Simulation summary

Task: estimate the r2SCAN on HSE06 geometries result for Al incorporated on the Zr sublattice in monoclinic zirconia [P2₁/c] (charge +1, spin 1, about C1 symmetry, nucleus: Zr with 7 O at 2.03 to 2.28 Å, 2.28 Å from the atom with the most spin) (remark: a lower, rearranged state exists).
Answer: quadrupolar coupling constant of ⁹¹Zr -42.6 MHz and site spin magnetisation (Voronoi-cell integration) -0.023 electrons

Task: estimate the r2SCAN on HSE06 geometries result for Mg incorporated on the Hf sublattice in HZO [Pc] (polar orthorhombic phase, Hf and Zr in alternate (001) planes, charge -1, spin 1/2, about C1 symmetry, nucleus: Zr with 7 O at 2.01 to 2.28 Å, 2.28 Å from the atom with the most spin).
Answer: quadrupolar coupling constant of ⁹¹Zr -33.6 MHz and site spin magnetisation (Voronoi-cell integration) -0.011 electrons